DFT results

Task: estimate the SevenNet-l3i5 (machine-learned potential) result for monoclinic Au₂Pt₂ZrLu (Cm).
Answer: E_f -0.97 eV per atom

Task: estimate the rSCAN result for orthorhombic VTaB₄ (Immm).
Answer: E_f -0.72 eV per atom

Task: estimate the SCAN result for tetragonal WMoBa₂O₈ (I4̄).
Answer: E_f -2.85 eV per atom

Task: estimate the DFT-r2SCAN result for tetragonal RhLaGe₃ (I4mm) (remark: doubtful: it includes the strain energy of another functional's geometry).
Answer: E_f -0.81 eV per atom

Task: estimate the DFT-r2SCAN result for monoclinic ordered Sc₀.₆Al₀.₄N (C2/m).
Answer: E_f -1.82 eV per atom

Q: What does PBE+D3(BJ) give for monoclinic Bi₂Sb₂S₃Te₃ (Cm)?
A: The E_f is -0.27 eV per atom.

Q: What does DFT-PBE give for MnNbO4 (I-4m2)?
A: The E_f is -2.21 eV per atom.

Q: What does optB88-vdW give for monoclinic AlInGaN₃ (C2/m)?
A: The E_f is -0.51 eV per atom.

Q: What does DFT-r2SCAN give for rhombohedral PbBaCs₈Br₁₂ (R3̄) (remark: doubtful: it includes the strain energy of another functional's geometry)?
A: The E_f is -2.08 eV per atom.

Task: estimate the DFT-PBE result for Mg3CdSnSiO8 (R3m) (remark: doubtful: it includes the strain energy of another functional's geometry).
Answer: E_f -2.18 eV per atom

Task: estimate the MACE-MPA-0 (machine-learned potential) result for Ag2PbSiS4 (Aem2).
Answer: E_f -0.30 eV per atom

Task: estimate the DFT-PBEsol result for monoclinic ZnHg₃Se₂Te₂ (Pm).
Answer: E_f -0.22 eV per atom

Q: What does DFT-PBEsol give for monoclinic Ni₂PdPtSi₄ (Pm)?
A: The E_f is -0.63 eV per atom.

Task: estimate the PBE+D3 result for tetragonal KCsH₂F₄ (I422).
Answer: E_f -2.48 eV per atom

Task: estimate the DFT-PBE result for triclinic Cs₄H₄Se₃SO₁₆ (P1).
Answer: E_f -1.13 eV per atom

Q: What does PET-MAD-S 1.6 (machine-learned potential) give for an atomically thin sheet of monoclinic MoSn₂Ti₂Se₁₀ (C2) (1 layer) (remark: doubtful: it includes the strain energy of another functional's geometry)?
A: The E_f is -0.70 eV per atom.

Task: estimate the DFT-PBE result for triclinic Ge₂SnSiO₈ (P1).
Answer: E_f -1.68 eV per atom

As measured, Co3Nb (phase not stated) has a formation enthalpy of -14.1 kcal/mol, or -0.153 eV/atom (298 K).
Task: estimate the DFT-PBE result for D019 Co₃Nb.
Answer: E_f -0.19 eV per atom

Task: estimate the DFT-PBEsol result for orthorhombic NiPt₃Si₄ (Cmc2₁).
Answer: E_f -0.70 eV per atom

Q: What does PET-OMat-S (machine-learned potential) give for a sheet of SnPb3S2Se2?
A: The E_f is -0.47 eV per atom.

Q: What does MACE-MPA-0 (machine-learned potential) give for monoclinic AlIn₄P₄Sb (Cm)?
A: The E_f is -0.25 eV per atom.

Task: estimate the WC result for a sheet of CrBr3 (remark: doubtful: it includes the strain energy of another functional's geometry).
Answer: E_f -0.96 eV per atom

Task: estimate the DFT-PBE result for orthorhombic NiP (Pbca) (remark: doubtful: it includes the strain energy of another functional's geometry).
Answer: E_f -0.44 eV per atom

Task: estimate the BLYP result for monoclinic Al₂ZnNi (P2₁/m) (remark: doubtful: it includes the strain energy of another functional's geometry).
Answer: E_f -0.28 eV per atom

Q: What does MS2 give for rhombohedral MgGeSi₂O₆ (R3) (remark: doubtful: it includes the strain energy of another functional's geometry)?
A: The E_f is -2.27 eV per atom.

Task: estimate the DFT-PBE result for trigonal Zr₂HfN₃ (P3̄m1).
Answer: E_f -1.80 eV per atom

Task: estimate the PBE+D3(BJ) result for an atomically thin sheet of orthorhombic ordered MoS₀.₅Se₁.₅ (Pmn2₁) (1 layer).
Answer: E_f -0.66 eV per atom

Task: estimate the DFT-PBE result for an atomically thin sheet of Bi₂Sb₂TeSe₅.
Answer: E_f -0.27 eV per atom

Task: estimate the MACE-MPA-0+D3(BJ) (machine-learned potential) result for orthorhombic Hf₃Ge₃N₄O₆ (Amm2).
Answer: E_f -1.84 eV per atom

Task: estimate the DFT (LDA) result for a sheet of NiSe (P4/nmm) (1 layer) (remark: doubtful).
Answer: E_f -0.07 eV per atom

Task: estimate the DFT-r2SCAN result for Mg2Cd2SnSiO8 (Imm2).
Answer: E_f -2.15 eV per atom

Q: What does MS2 give for monoclinic Mg₅CaTe₆ (Cm) (remark: doubtful: it includes the strain energy of another functional's geometry)?
A: The E_f is -1.01 eV per atom.